Relaxed structures from a DFT study of an adlayer of Cp on Al-terminated NiAl(100)

They can include metastable forms and reference structures, such as a clean host or a free molecule. Learned potentials proposed many of the starting structures, and made any amorphous part.

A slab (Al72C30H30Ni54), relaxed in rev-vdW-DF2 with the first 72 atoms held:
186
Lattice="12.2214 0 0 0 12.2214 0 0 0 27.5" pbc="T T F"
Al 2.037 0 6
Al 6.111 0 6
Al 10.184 0 6
Al 0 2.037 6
Al 4.074 2.037 6
Al 8.148 2.037 6
Al 2.037 4.074 6
Al 6.111 4.074 6
Al 10.184 4.074 6
Al 0 6.111 6
Al 4.074 6.111 6
Al 8.148 6.111 6
Al 2.037 8.148 6
Al 6.111 8.148 6
Al 10.184 8.148 6
Al 0 10.184 6
Al 4.074 10.184 6
Al 8.148 10.184 6
Ni 0 0 7.44
Ni 4.074 0 7.44
Ni 8.148 0 7.44
Ni 2.037 2.037 7.44
Ni 6.111 2.037 7.44
Ni 10.184 2.037 7.44
Ni 0 4.074 7.44
Ni 4.074 4.074 7.44
Ni 8.148 4.074 7.44
Ni 2.037 6.111 7.44
Ni 6.111 6.111 7.44
Ni 10.184 6.111 7.44
Ni 0 8.148 7.44
Ni 4.074 8.148 7.44
Ni 8.148 8.148 7.44
Ni 2.037 10.184 7.44
Ni 6.111 10.184 7.44
Ni 10.184 10.184 7.44
Al 2.037 0 8.881
Al 6.111 0 8.881
Al 10.184 0 8.881
Al 0 2.037 8.881
Al 4.074 2.037 8.881
Al 8.148 2.037 8.881
Al 2.037 4.074 8.881
Al 6.111 4.074 8.881
Al 10.184 4.074 8.881
Al 0 6.111 8.881
Al 4.074 6.111 8.881
Al 8.148 6.111 8.881
Al 2.037 8.148 8.881
Al 6.111 8.148 8.881
Al 10.184 8.148 8.881
Al 0 10.184 8.881
Al 4.074 10.184 8.881
Al 8.148 10.184 8.881
Ni 0 0 10.321
Ni 4.074 0 10.321
Ni 8.148 0 10.321
Ni 2.037 2.037 10.321
Ni 6.111 2.037 10.321
Ni 10.184 2.037 10.321
Ni 0 4.074 10.321
Ni 4.074 4.074 10.321
Ni 8.148 4.074 10.321
Ni 2.037 6.111 10.321
Ni 6.111 6.111 10.321
Ni 10.184 6.111 10.321
Ni 0 8.148 10.321
Ni 4.074 8.148 10.321
Ni 8.148 8.148 10.321
Ni 2.037 10.184 10.321
Ni 6.111 10.184 10.321
Ni 10.184 10.184 10.321
Al 2.055 0.01 11.729
Al 8.13 2.008 11.725
Al 12.219 2.052 11.735
Al 6.089 4.061 11.74
Al 10.197 4.09 11.734
Al 0.004 6.119 11.746
Al 4.074 6.088 11.735
Al 8.165 6.117 11.743
Al 2.033 8.147 11.744
Al 10.195 8.149 11.748
Al 6.136 8.158 11.718
Al 4.074 10.199 11.735
Al 12.208 10.175 11.74
Al 10.172 12.213 11.745
Al 6.115 0.003 11.754
Al 4.059 2.039 11.754
Al 2.039 4.076 11.751
Al 8.142 10.186 11.752
Ni 0.022 0.005 13.085
Ni 8.147 4.043 13.073
Ni 6.116 6.106 13.149
Ni 4.107 8.142 13.069
Ni 4.115 0.007 13.23
Ni 6.05 2.024 13.218
Ni 10.161 2.046 13.154
Ni 1.998 2.083 13.24
Ni 0.009 4.098 13.219
Ni 2.048 6.11 13.176
Ni 10.216 6.144 13.229
Ni 8.196 8.15 13.224
Ni 2.012 10.176 13.175
Ni 6.094 10.22 13.226
Ni 10.143 10.168 13.195
Ni 4.055 4.042 13.29
Ni 0.018 8.162 13.264
Ni 8.16 12.186 13.285
Al 8.142 2.062 14.512
Al 10.167 4.08 14.547
Al 6.111 8.127 14.491
Al 4.035 10.135 14.539
Al 2.006 12.207 14.516
Al 10.227 0.034 14.573
Al 3.963 2.014 14.617
Al 12.172 2.017 14.559
Al 6.146 4.094 14.556
Al 8.132 6.042 14.567
Al 4.086 6.125 14.557
Al 0.059 6.15 14.587
Al 2.092 8.147 14.614
Al 10.235 8.156 14.637
Al 8.082 10.16 14.629
Al 12.206 10.216 14.576
Al 6.152 0.032 14.655
Al 2.014 4.139 14.651
H 5.191 2.497 16.117
H 9.47 10.62 16.106
H 4.683 11.734 16.144
H 8.808 7.657 16.158
C 8.151 5.124 16.423
C 3.097 8.163 16.414
C 11.121 12.217 16.432
C 12.09 1.229 16.473
C 6.94 4.128 16.478
C 9.427 4.218 16.479
H 11.408 5.448 16.5
C 4.033 6.913 16.454
C 4.063 9.389 16.465
C 12.053 10.962 16.499
C 5.276 0.308 16.647
H 0.776 3.441 16.616
C 9.415 8.458 16.644
C 8.845 9.841 16.614
C 4.671 1.672 16.668
C 7.56 2.798 16.748
C 0.257 5.621 16.675
C 5.378 7.438 16.741
C 5.41 8.816 16.721
C 1.208 0.65 16.769
C 8.931 2.863 16.76
C 1.154 4.453 16.795
C 1.166 11.494 16.81
H 7.02 1.9 17.046
H 9.574 2.017 17.011
H 6.237 6.814 16.998
H 6.294 9.403 16.983
H 2.086 1.238 17.051
H 3.72 6.112 17.138
H 2.014 10.866 17.09
H 11.792 1.983 17.221
H 6.173 4.394 17.224
H 10.167 4.524 17.235
H 3.798 10.141 17.224
H 11.72 10.16 17.178
H 10.441 0.013 17.302
H 8.128 5.803 17.295
H 2.415 8.171 17.281
C 0.612 6.517 17.722
C 1.98 4.712 17.92
H 0.133 7.48 17.904
C 4.621 2.056 18.037
C 9.548 8.125 18.032
C 8.729 10.246 17.981
C 5.471 12.171 18.025
H 2.732 4.028 18.305
H 8.484 11.261 18.299
H 4.429 3.071 18.384
H 9.798 7.13 18.404
H 5.758 11.177 18.368
C 1.659 5.964 18.467
C 5.087 1.009 18.85
C 9.143 9.206 18.825
H 2.164 6.439 19.307
H 5.143 1.026 19.937
H 9.148 9.233 19.913

A slab (Al72C30H30Ni54), relaxed in rev-vdW-DF2 with the first 72 atoms held:
186
Lattice="12.2214 0 0 0 12.2214 0 0 0 27.5" pbc="T T F"
Al 2.037 0 6
Al 6.111 0 6
Al 10.184 0 6
Al 0 2.037 6
Al 4.074 2.037 6
Al 8.148 2.037 6
Al 2.037 4.074 6
Al 6.111 4.074 6
Al 10.184 4.074 6
Al 0 6.111 6
Al 4.074 6.111 6
Al 8.148 6.111 6
Al 2.037 8.148 6
Al 6.111 8.148 6
Al 10.184 8.148 6
Al 0 10.184 6
Al 4.074 10.184 6
Al 8.148 10.184 6
Ni 0 0 7.44
Ni 4.074 0 7.44
Ni 8.148 0 7.44
Ni 2.037 2.037 7.44
Ni 6.111 2.037 7.44
Ni 10.184 2.037 7.44
Ni 0 4.074 7.44
Ni 4.074 4.074 7.44
Ni 8.148 4.074 7.44
Ni 2.037 6.111 7.44
Ni 6.111 6.111 7.44
Ni 10.184 6.111 7.44
Ni 0 8.148 7.44
Ni 4.074 8.148 7.44
Ni 8.148 8.148 7.44
Ni 2.037 10.184 7.44
Ni 6.111 10.184 7.44
Ni 10.184 10.184 7.44
Al 2.037 0 8.881
Al 6.111 0 8.881
Al 10.184 0 8.881
Al 0 2.037 8.881
Al 4.074 2.037 8.881
Al 8.148 2.037 8.881
Al 2.037 4.074 8.881
Al 6.111 4.074 8.881
Al 10.184 4.074 8.881
Al 0 6.111 8.881
Al 4.074 6.111 8.881
Al 8.148 6.111 8.881
Al 2.037 8.148 8.881
Al 6.111 8.148 8.881
Al 10.184 8.148 8.881
Al 0 10.184 8.881
Al 4.074 10.184 8.881
Al 8.148 10.184 8.881
Ni 0 0 10.321
Ni 4.074 0 10.321
Ni 8.148 0 10.321
Ni 2.037 2.037 10.321
Ni 6.111 2.037 10.321
Ni 10.184 2.037 10.321
Ni 0 4.074 10.321
Ni 4.074 4.074 10.321
Ni 8.148 4.074 10.321
Ni 2.037 6.111 10.321
Ni 6.111 6.111 10.321
Ni 10.184 6.111 10.321
Ni 0 8.148 10.321
Ni 4.074 8.148 10.321
Ni 8.148 8.148 10.321
Ni 2.037 10.184 10.321
Ni 6.111 10.184 10.321
Ni 10.184 10.184 10.321
Al 0.004 2.032 11.744
Al 4.07 2.037 11.743
Al 8.137 2.038 11.726
Al 4.063 6.111 11.726
Al 8.151 6.106 11.744
Al 12.218 6.111 11.743
Al 4.077 10.18 11.744
Al 8.144 10.185 11.743
Al 12.211 10.185 11.726
Al 2.052 0.023 11.755
Al 2.038 4.072 11.759
Al 6.105 4.057 11.759
Al 10.2 4.096 11.755
Al 2.031 8.131 11.759
Al 10.186 8.145 11.759
Al 6.126 8.17 11.755
Al 6.112 12.219 11.759
Al 10.179 12.205 11.759
Ni 10.175 2.043 13.096
Ni 6.101 6.117 13.096
Ni 2.028 10.191 13.096
Ni 8.118 0.026 13.22
Ni 0.039 4.043 13.202
Ni 4.044 4.099 13.22
Ni 8.168 4.068 13.189
Ni 4.094 8.141 13.189
Ni 8.187 8.117 13.201
Ni 12.192 8.173 13.22
Ni 0.021 12.215 13.189
Ni 4.113 12.191 13.202
Ni 6.129 2.002 13.255
Ni 1.991 2.077 13.268
Ni 2.055 6.076 13.254
Ni 10.138 6.15 13.268
Ni 10.202 10.149 13.254
Ni 6.065 10.224 13.268
Al 4.056 2.042 14.466
Al 8.2 2.061 14.549
Al 4.126 6.135 14.549
Al 12.204 6.115 14.466
Al 0.052 10.208 14.55
Al 8.13 10.189 14.466
Al 2.087 0 14.603
Al 12.176 1.986 14.619
Al 6.111 4.053 14.591
Al 10.234 4.074 14.603
Al 8.102 6.06 14.619
Al 2.037 8.127 14.591
Al 6.16 8.148 14.603
Al 4.029 10.133 14.619
Al 10.185 12.201 14.591
Al 6.123 0.025 14.744
Al 2.049 4.1 14.744
Al 10.197 8.173 14.744
C 10.246 0.806 16.458
C 11.276 1.985 16.455
C 10.402 3.28 16.537
C 6.172 4.881 16.458
C 7.203 6.059 16.455
C 6.331 7.354 16.537
C 2.098 8.955 16.458
C 3.13 10.132 16.455
C 2.259 11.428 16.538
H 0.638 3.666 16.573
H 8.786 7.738 16.573
H 4.713 11.812 16.573
C 8.925 1.449 16.689
C 4.851 5.527 16.688
C 0.777 9.601 16.688
C 9.043 2.82 16.804
C 1.649 4.043 16.795
C 4.971 6.897 16.805
C 9.797 8.116 16.795
C 0.899 10.971 16.806
C 5.723 12.19 16.795
H 8.035 0.89 16.97
H 3.961 4.969 16.97
H 12.108 9.044 16.971
H 8.222 3.483 17.082
H 4.152 7.562 17.084
H 0.08 11.637 17.084
H 10.437 0.035 17.224
H 6.361 4.11 17.224
H 10.756 4.062 17.223
H 6.687 8.137 17.222
H 2.287 8.184 17.224
H 2.615 12.211 17.222
H 11.958 1.915 17.319
H 2.626 2.06 17.327
H 5.133 2.102 17.341
H 7.885 5.987 17.318
H 10.775 6.134 17.328
H 1.061 6.176 17.345
H 3.812 10.061 17.319
H 6.701 10.209 17.333
H 9.208 10.248 17.344
C 5.688 1.2 17.603
C 2.45 3.101 17.595
C 1.615 5.273 17.605
C 10.598 7.175 17.595
C 9.762 9.346 17.604
C 6.524 11.25 17.598
C 6.424 1.008 18.745
C 2.882 3.734 18.734
C 2.353 5.078 18.745
C 11.029 7.808 18.734
C 10.499 9.152 18.745
C 6.954 11.885 18.736
H 6.597 1.745 19.528
H 3.52 3.3 19.504
H 2.529 5.814 19.529
H 11.666 7.374 19.505
H 10.674 9.889 19.529
H 7.59 11.452 19.509

A slab (Al72C30H30Ni54), relaxed in rev-vdW-DF2 with the first 72 atoms held:
186
Lattice="12.2214 0 0 0 12.2214 0 0 0 27.5" pbc="T T F"
Al 2.037 0 6
Al 6.111 0 6
Al 10.184 0 6
Al 0 2.037 6
Al 4.074 2.037 6
Al 8.148 2.037 6
Al 2.037 4.074 6
Al 6.111 4.074 6
Al 10.184 4.074 6
Al 0 6.111 6
Al 4.074 6.111 6
Al 8.148 6.111 6
Al 2.037 8.148 6
Al 6.111 8.148 6
Al 10.184 8.148 6
Al 0 10.184 6
Al 4.074 10.184 6
Al 8.148 10.184 6
Ni 0 0 7.44
Ni 4.074 0 7.44
Ni 8.148 0 7.44
Ni 2.037 2.037 7.44
Ni 6.111 2.037 7.44
Ni 10.184 2.037 7.44
Ni 0 4.074 7.44
Ni 4.074 4.074 7.44
Ni 8.148 4.074 7.44
Ni 2.037 6.111 7.44
Ni 6.111 6.111 7.44
Ni 10.184 6.111 7.44
Ni 0 8.148 7.44
Ni 4.074 8.148 7.44
Ni 8.148 8.148 7.44
Ni 2.037 10.184 7.44
Ni 6.111 10.184 7.44
Ni 10.184 10.184 7.44
Al 2.037 0 8.881
Al 6.111 0 8.881
Al 10.184 0 8.881
Al 0 2.037 8.881
Al 4.074 2.037 8.881
Al 8.148 2.037 8.881
Al 2.037 4.074 8.881
Al 6.111 4.074 8.881
Al 10.184 4.074 8.881
Al 0 6.111 8.881
Al 4.074 6.111 8.881
Al 8.148 6.111 8.881
Al 2.037 8.148 8.881
Al 6.111 8.148 8.881
Al 10.184 8.148 8.881
Al 0 10.184 8.881
Al 4.074 10.184 8.881
Al 8.148 10.184 8.881
Ni 0 0 10.321
Ni 4.074 0 10.321
Ni 8.148 0 10.321
Ni 2.037 2.037 10.321
Ni 6.111 2.037 10.321
Ni 10.184 2.037 10.321
Ni 0 4.074 10.321
Ni 4.074 4.074 10.321
Ni 8.148 4.074 10.321
Ni 2.037 6.111 10.321
Ni 6.111 6.111 10.321
Ni 10.184 6.111 10.321
Ni 0 8.148 10.321
Ni 4.074 8.148 10.321
Ni 8.148 8.148 10.321
Ni 2.037 10.184 10.321
Ni 6.111 10.184 10.321
Ni 10.184 10.184 10.321
Al 2.05 0.022 11.737
Al 0.01 2.044 11.744
Al 4.067 2.034 11.749
Al 8.127 2.026 11.725
Al 2.043 4.071 11.748
Al 6.109 4.063 11.738
Al 10.198 4.096 11.737
Al 4.053 6.1 11.724
Al 8.158 6.118 11.744
Al 12.215 6.108 11.749
Al 2.035 8.137 11.738
Al 10.191 8.145 11.749
Al 6.124 8.171 11.737
Al 4.084 10.192 11.744
Al 8.141 10.182 11.749
Al 12.201 10.174 11.724
Al 6.117 12.218 11.749
Al 10.182 12.211 11.738
Ni 10.16 2.054 13.078
Ni 6.087 6.129 13.078
Ni 2.013 10.202 13.078
Ni 4.119 0.013 13.196
Ni 6.07 2.024 13.226
Ni 4.085 4.035 13.219
Ni 0.045 4.087 13.195
Ni 8.168 4.068 13.168
Ni 1.996 6.098 13.226
Ni 0.011 8.108 13.22
Ni 4.095 8.142 13.168
Ni 8.193 8.161 13.196
Ni 10.144 10.172 13.226
Ni 0.02 12.215 13.168
Ni 8.158 12.182 13.221
Ni 2.022 2.062 13.273
Ni 10.17 6.136 13.274
Ni 6.096 10.21 13.275
Al 10.216 0.047 14.549
Al 8.165 2.043 14.516
Al 6.142 4.122 14.548
Al 4.092 6.116 14.515
Al 2.069 8.195 14.549
Al 0.018 10.19 14.516
Al 6.179 0.014 14.627
Al 4.025 2.012 14.641
Al 12.169 2.005 14.575
Al 2.106 4.087 14.625
Al 10.201 4.053 14.559
Al 8.096 6.08 14.575
Al 12.174 6.085 14.642
Al 6.127 8.127 14.558
Al 10.254 8.16 14.626
Al 4.022 10.153 14.575
Al 8.1 10.158 14.644
Al 2.053 12.2 14.558
H 5.449 2.505 16.14
H 0.746 3.608 16.114
H 1.375 6.578 16.145
H 8.896 7.681 16.115
H 9.524 10.651 16.147
H 4.824 11.756 16.119
C 10.197 0.871 16.442
C 11.253 2.035 16.436
C 6.122 4.947 16.44
C 7.18 6.11 16.436
C 2.05 9.019 16.442
C 3.106 10.183 16.435
C 10.41 3.336 16.536
C 6.339 7.411 16.537
C 2.263 11.484 16.536
C 5.436 0.33 16.619
C 4.85 1.706 16.638
C 1.367 4.396 16.613
C 0.784 5.774 16.645
C 9.515 8.471 16.613
C 8.93 9.847 16.645
C 8.869 1.56 16.661
C 4.794 5.639 16.656
C 0.722 9.708 16.66
C 9.058 2.927 16.826
C 4.987 7.006 16.826
C 0.911 11.075 16.825
H 7.965 1.041 16.995
H 3.889 5.122 16.993
H 12.039 9.189 16.995
H 2.662 0.102 17.123
H 8.263 3.625 17.099
H 10.809 4.175 17.123
H 4.193 7.705 17.1
H 6.739 8.252 17.121
H 0.117 11.774 17.099
H 10.386 0.138 17.244
H 6.309 4.214 17.244
H 2.239 8.286 17.245
H 11.94 1.947 17.296
H 7.867 6.02 17.296
H 3.793 10.095 17.296
C 4.715 2.05 18.022
C 1.496 3.994 17.98
C 0.658 6.109 18.031
C 9.646 8.07 17.981
C 8.803 10.183 18.031
C 5.559 12.158 17.989
H 1.749 2.981 18.297
H 9.902 7.058 18.299
H 5.814 11.148 18.314
H 4.455 3.046 18.385
H 0.402 7.103 18.401
H 8.546 11.177 18.4
C 5.133 0.979 18.824
C 1.077 5.032 18.824
C 9.225 9.107 18.824
H 5.128 0.96 19.913
H 1.077 5.006 19.913
H 9.226 9.082 19.913

A slab (Al72C30H30Ni54), relaxed in rev-vdW-DF2 with the first 72 atoms held:
186
Lattice="12.2214 0 0 0 12.2214 0 0 0 27.5" pbc="T T F"
Al 2.037 0 6
Al 6.111 0 6
Al 10.184 0 6
Al 0 2.037 6
Al 4.074 2.037 6
Al 8.148 2.037 6
Al 2.037 4.074 6
Al 6.111 4.074 6
Al 10.184 4.074 6
Al 0 6.111 6
Al 4.074 6.111 6
Al 8.148 6.111 6
Al 2.037 8.148 6
Al 6.111 8.148 6
Al 10.184 8.148 6
Al 0 10.184 6
Al 4.074 10.184 6
Al 8.148 10.184 6
Ni 0 0 7.44
Ni 4.074 0 7.44
Ni 8.148 0 7.44
Ni 2.037 2.037 7.44
Ni 6.111 2.037 7.44
Ni 10.184 2.037 7.44
Ni 0 4.074 7.44
Ni 4.074 4.074 7.44
Ni 8.148 4.074 7.44
Ni 2.037 6.111 7.44
Ni 6.111 6.111 7.44
Ni 10.184 6.111 7.44
Ni 0 8.148 7.44
Ni 4.074 8.148 7.44
Ni 8.148 8.148 7.44
Ni 2.037 10.184 7.44
Ni 6.111 10.184 7.44
Ni 10.184 10.184 7.44
Al 2.037 0 8.881
Al 6.111 0 8.881
Al 10.184 0 8.881
Al 0 2.037 8.881
Al 4.074 2.037 8.881
Al 8.148 2.037 8.881
Al 2.037 4.074 8.881
Al 6.111 4.074 8.881
Al 10.184 4.074 8.881
Al 0 6.111 8.881
Al 4.074 6.111 8.881
Al 8.148 6.111 8.881
Al 2.037 8.148 8.881
Al 6.111 8.148 8.881
Al 10.184 8.148 8.881
Al 0 10.184 8.881
Al 4.074 10.184 8.881
Al 8.148 10.184 8.881
Ni 0 0 10.321
Ni 4.074 0 10.321
Ni 8.148 0 10.321
Ni 2.037 2.037 10.321
Ni 6.111 2.037 10.321
Ni 10.184 2.037 10.321
Ni 0 4.074 10.321
Ni 4.074 4.074 10.321
Ni 8.148 4.074 10.321
Ni 2.037 6.111 10.321
Ni 6.111 6.111 10.321
Ni 10.184 6.111 10.321
Ni 0 8.148 10.321
Ni 4.074 8.148 10.321
Ni 8.148 8.148 10.321
Ni 2.037 10.184 10.321
Ni 6.111 10.184 10.321
Ni 10.184 10.184 10.321
Al 0.003 2.043 11.731
Al 8.146 2.018 11.729
Al 6.091 4.069 11.723
Al 10.195 4.066 11.742
Al 0.01 6.112 11.743
Al 4.073 6.122 11.733
Al 8.165 6.108 11.733
Al 10.195 8.12 11.732
Al 6.118 8.171 11.725
Al 0.014 10.178 11.731
Al 8.127 10.181 11.75
Al 10.17 12.208 11.734
Al 2.053 0.007 11.769
Al 6.079 0.006 11.767
Al 4.065 2.034 11.763
Al 2.043 4.066 11.755
Al 2.04 8.158 11.756
Al 4.07 10.217 11.762
Ni 8.136 4.065 13.08
Ni 4.101 8.187 13.104
Ni 10.183 10.13 13.082
Ni 12.216 0.021 13.16
Ni 1.989 2.025 13.238
Ni 6.133 2.041 13.207
Ni 10.186 2.002 13.167
Ni 0.017 4.111 13.212
Ni 4.067 4.135 13.229
Ni 2.04 6.106 13.181
Ni 6.128 6.126 13.158
Ni 10.227 6.077 13.215
Ni 0.024 8.133 13.245
Ni 8.146 8.119 13.177
Ni 2.032 10.188 13.242
Ni 8.089 12.193 13.209
Ni 6.091 10.246 13.274
Ni 4.064 12.22 13.34
Al 8.194 2.039 14.544
Al 4.079 2.098 14.516
Al 12.151 2.091 14.545
Al 6.139 4.088 14.523
Al 6.11 8.152 14.529
Al 12.184 10.192 14.526
Al 10.121 12.137 14.537
Al 2.062 4.108 14.635
Al 10.148 4.056 14.587
Al 0.054 6.115 14.639
Al 8.159 6.096 14.579
Al 4.091 6.16 14.556
Al 2.068 8.14 14.633
Al 10.173 8.114 14.55
Al 8.156 10.136 14.605
Al 4.049 10.164 14.641
Al 6.145 0.092 14.717
Al 1.966 12.197 14.669
H 11.602 0.775 15.992
H 2.338 1.42 16.287
C 9.243 4.096 16.428
C 8.185 5.266 16.45
C 4.046 6.929 16.434
C 3.027 8.124 16.45
C 9.081 10.089 16.429
C 10.137 11.253 16.432
C 0.137 1.419 16.528
C 8.401 2.796 16.48
C 9.921 8.791 16.528
H 1.017 3.317 16.551
H 11.473 5.08 16.612
C 3.91 9.401 16.589
C 11.465 10.56 16.641
H 6.046 11.08 16.575
C 1.491 0.79 16.674
C 1.366 4.357 16.676
C 6.865 4.563 16.657
C 5.367 7.554 16.735
C 7.04 3.193 16.76
C 0.298 5.39 16.759
C 11.272 9.194 16.807
C 6.081 12.146 16.841
H 3.872 0.316 16.873
C 5.246 8.913 16.912
H 6.226 2.503 16.983
H 5.944 5.044 16.994
H 6.266 7.012 17.034
H 12.086 8.506 17.045
H 0.14 11.06 17.019
H 8.783 1.96 17.078
H 9.517 7.939 17.091
H 8.388 6.004 17.248
H 3.793 6.137 17.154
H 3.529 10.198 17.243
H 9.957 12.002 17.223
H 9.901 4.15 17.314
H 2.337 8.033 17.309
H 6.072 9.519 17.288
H 8.398 10.169 17.292
C 4.828 0.476 17.354
C 2.236 4.596 17.78
C 7.067 0.234 17.876
C 11.829 1.551 17.859
C 0.596 6.162 17.919
H 8.106 12.139 17.865
H 3.119 3.996 18.01
C 1.656 0.587 18.092
H 10.817 1.885 18.089
H 12.195 6.961 18.321
C 5.071 1.122 18.549
C 1.773 5.693 18.516
H 2.57 0.238 18.57
C 0.527 1.046 18.782
C 6.46 0.954 18.878
H 4.342 1.667 19.149
H 2.252 6.119 19.398
H 6.95 1.349 19.767
H 0.39 1.012 19.862

A slab (Al72C35H35Ni54), relaxed in rev-vdW-DF2 with the first 72 atoms held:
196
Lattice="12.2214 0 0 0 12.2214 0 0 0 27.5" pbc="T T F"
Al 2.037 0 6
Al 6.111 0 6
Al 10.184 0 6
Al 0 2.037 6
Al 4.074 2.037 6
Al 8.148 2.037 6
Al 2.037 4.074 6
Al 6.111 4.074 6
Al 10.184 4.074 6
Al 0 6.111 6
Al 4.074 6.111 6
Al 8.148 6.111 6
Al 2.037 8.148 6
Al 6.111 8.148 6
Al 10.184 8.148 6
Al 0 10.184 6
Al 4.074 10.184 6
Al 8.148 10.184 6
Ni 0 0 7.44
Ni 4.074 0 7.44
Ni 8.148 0 7.44
Ni 2.037 2.037 7.44
Ni 6.111 2.037 7.44
Ni 10.184 2.037 7.44
Ni 0 4.074 7.44
Ni 4.074 4.074 7.44
Ni 8.148 4.074 7.44
Ni 2.037 6.111 7.44
Ni 6.111 6.111 7.44
Ni 10.184 6.111 7.44
Ni 0 8.148 7.44
Ni 4.074 8.148 7.44
Ni 8.148 8.148 7.44
Ni 2.037 10.184 7.44
Ni 6.111 10.184 7.44
Ni 10.184 10.184 7.44
Al 2.037 0 8.881
Al 6.111 0 8.881
Al 10.184 0 8.881
Al 0 2.037 8.881
Al 4.074 2.037 8.881
Al 8.148 2.037 8.881
Al 2.037 4.074 8.881
Al 6.111 4.074 8.881
Al 10.184 4.074 8.881
Al 0 6.111 8.881
Al 4.074 6.111 8.881
Al 8.148 6.111 8.881
Al 2.037 8.148 8.881
Al 6.111 8.148 8.881
Al 10.184 8.148 8.881
Al 0 10.184 8.881
Al 4.074 10.184 8.881
Al 8.148 10.184 8.881
Ni 0 0 10.321
Ni 4.074 0 10.321
Ni 8.148 0 10.321
Ni 2.037 2.037 10.321
Ni 6.111 2.037 10.321
Ni 10.184 2.037 10.321
Ni 0 4.074 10.321
Ni 4.074 4.074 10.321
Ni 8.148 4.074 10.321
Ni 2.037 6.111 10.321
Ni 6.111 6.111 10.321
Ni 10.184 6.111 10.321
Ni 0 8.148 10.321
Ni 4.074 8.148 10.321
Ni 8.148 8.148 10.321
Ni 2.037 10.184 10.321
Ni 6.111 10.184 10.321
Ni 10.184 10.184 10.321
Al 2.054 0.005 11.748
Al 6.104 0.006 11.747
Al 0.002 2.041 11.737
Al 4.079 2.047 11.747
Al 8.146 2.048 11.741
Al 2.022 4.066 11.724
Al 10.153 4.072 11.748
Al 4.094 6.115 11.727
Al 12.196 6.106 11.736
Al 6.119 8.135 11.742
Al 10.169 8.108 11.724
Al 2.046 8.173 11.729
Al 0.031 10.197 11.729
Al 4.077 10.206 11.736
Al 8.148 10.167 11.731
Al 10.198 12.22 11.726
Al 6.098 4.075 11.759
Al 8.145 6.102 11.763
Ni 8.152 0.018 13.127
Ni 2.04 6.126 13.06
Ni 0.003 8.154 13.144
Ni 10.224 10.131 13.059
Ni 0.042 0.025 13.195
Ni 4.063 0.056 13.239
Ni 2.06 2.031 13.199
Ni 6.134 2.026 13.228
Ni 10.212 2.015 13.203
Ni 4.026 4.091 13.218
Ni 8.075 4.096 13.238
Ni 12.137 4.076 13.162
Ni 4.088 8.202 13.168
Ni 6.125 10.149 13.182
Ni 6.151 6.093 13.253
Ni 10.158 6.065 13.297
Ni 8.124 8.099 13.262
Ni 2.066 10.224 13.266
Al 1.962 4.136 14.503
Al 4.035 6.158 14.509
Al 2.008 8.123 14.539
Al 10.206 8.161 14.515
Al 8.235 10.206 14.512
Al 10.227 12.133 14.513
Al 8.164 2.023 14.584
Al 0.043 2.069 14.59
Al 4.09 2.069 14.624
Al 10.101 4.01 14.611
Al 0.024 6.153 14.564
Al 6.087 8.151 14.612
Al 0.01 10.177 14.557
Al 4.103 10.245 14.562
Al 6.151 12.153 14.59
Al 1.985 0.023 14.66
Al 6.003 4.079 14.653
Al 8.183 6.098 14.722
H 8.657 0.663 16.047
H 3.664 8.921 16.034
H 2.671 2.529 16.097
H 11.408 4.521 16.076
H 6.573 9.712 16.132
H 10.928 1.509 16.17
H 7.382 3.6 16.165
H 5.657 1.267 16.258
H 3.385 11.8 16.32
C 0.941 6.114 16.414
H 6.778 6.603 16.368
C 1.991 7.281 16.434
C 9.005 10.315 16.449
C 10.253 11.251 16.405
C 1.78 4.812 16.492
C 11.488 10.302 16.471
C 2.659 0.38 16.624
C 6.498 0.58 16.551
C 7.845 1.258 16.556
C 3.288 1.753 16.631
C 11.518 2.353 16.599
C 10.854 3.695 16.601
C 6.716 4.409 16.599
C 5.829 9.044 16.613
C 4.412 9.529 16.601
C 7.429 5.742 16.681
C 3.314 6.587 16.662
C 9.552 8.972 16.748
C 3.138 5.22 16.772
C 10.931 8.969 16.775
H 3.966 4.543 16.994
H 4.222 7.075 17.024
H 8.943 8.098 16.991
H 11.536 8.098 17.04
H 1.38 3.987 17.097
H 1.777 8.027 17.218
H 0.066 10.624 17.157
H 8.227 10.644 17.157
H 0.261 6.18 17.283
H 10.245 11.943 17.265
C 6.232 0.237 17.928
C 8.255 1.293 17.931
C 2.353 0.097 18.012
C 11.77 2.047 17.977
C 3.343 2.144 18.012
C 6.548 3.967 17.957
C 10.798 4.104 17.967
C 6.166 8.894 18.003
C 3.989 9.531 17.962
C 7.67 5.941 18.097
H 6.16 2.99 18.24
H 12.114 1.076 18.331
H 9.229 1.637 18.274
H 10.493 5.099 18.294
H 2.953 9.622 18.283
H 5.286 12.049 18.283
H 3.636 3.126 18.38
H 7.178 8.758 18.377
H 1.946 11.377 18.376
H 8.11 6.835 18.539
C 7.288 0.665 18.735
C 2.784 1.143 18.822
C 11.349 3.108 18.788
C 7.126 4.893 18.837
C 5.053 9.165 18.8
H 7.348 0.546 19.817
H 2.689 1.191 19.907
H 11.428 3.15 19.874
H 7.158 4.8 19.923
H 5.018 9.109 19.887
